Simulation summary

Task: estimate the r2SCAN result for a neutral Li vacancy in LiFeP (space group P4/nmm) (24-atom cell, from the pure elements) (remark: doubtful: it includes the strain energy of another functional's geometry).
Answer: E_f 1.7 eV